Computed values

We ran rev-vdW-DF2 on surface-bound SiHF₃ on silicon-terminated tetragonal MoSi₂(112) and found that its fluorine–silicon bond length in the adsorbate is 1.59 Å and its silicon–hydrogen bond length in the adsorbate is 1.47 Å.